Calculated properties

Crystal & Symmetry & System & Method & Hole mass (harmonic mean over directions) [m_e] & measured \\
\hline
Si & C2/m & +3.6% biaxial strain in the (010) plane & rMS-RPBEl & 0.300 & unstrained Si (Fd-3m): hole mass 0.52 m_e (density-of-states, heavy and light bands, split-off band excluded) \\
Sn$_4$HfSe$_{10}$ & P$\bar{3}$m1 & - & EV93 & 0.325 & - \\